Simulation summary

Compound	System	Functional	Remark	Result
Al(CH3)2Cp adsorbed on Al-terminated Al3Ta(110)	-	rev-vdW-DF2	some starts fell apart, so it may be short-lived	shortest aluminum-aluminum bond from adsorbate to surface 2.64 Å; d(Al_ads–Ta_surf), shortest 2.80 Å; d(C_ads–Al_surf), shortest 2.23 Å; longest intra-adsorbate Al-C bond length 2.21 Å; longest C–C bond in the adsorbed species 1.45 Å
Al(CH3)3 adsorbed on the CH3-precovered Al-terminated RuAl(100) surface (2.8 CH3/nm²)	1.07 nm² cell	rev-vdW-DF2	-	shortest aluminum-aluminum bond from adsorbate to surface 2.60 Å; d(Al_ads–Ru_surf), shortest 2.69 Å; d(C_ads–Al_surf), shortest 2.24 Å; longest intra-adsorbate Al-C bond length 2.13 Å
surface-bound Al(N(CH3)2)(CH3)2 on the (110) facet of gamma-phase TiAl terminated by aluminum atoms	-	rev-vdW-DF2	some starts fell apart, so it may be short-lived	shortest aluminum-aluminum bond from adsorbate to surface 2.61 Å; d(Al_ads–Ti_surf), shortest 2.97 Å; d(C_ads–Al_surf), shortest 2.29 Å; d(N_ads–Al_surf), shortest 1.99 Å; longest intra-adsorbate Al-C bond length 2.14 Å; d_Al–N of the adsorbed species 2.01 Å
Al(N(CH3)2)I2 adsorbed on Al-terminated θ-CuAl2(001)	-	rev-vdW-DF2	-	shortest aluminum-aluminum bond from adsorbate to surface 2.59 Å; d(N_ads–Al_surf), shortest 2.02 Å; d(I_ads–Al_surf), shortest 3.02 Å; d_Al–N of the adsorbed species 1.97 Å; d_C–N of the adsorbed species 1.49 Å; longest intra-adsorbate Al-I bond length 2.63 Å
Al(CH3CH(CH2)CH3)2Cp adsorbed on the Al/Sc-terminated Al3Sc(111) surface	-	rev-vdW-DF2	-	shortest aluminum-aluminum bond from adsorbate to surface 2.80 Å; d(Al_ads–Sc_surf), shortest 3.01 Å; d(C_ads–Sc_surf), shortest 2.54 Å; d(H_ads–Sc_surf), shortest 2.19 Å; longest intra-adsorbate Al-C bond length 2.21 Å; longest C–C bond in the adsorbed species 1.55 Å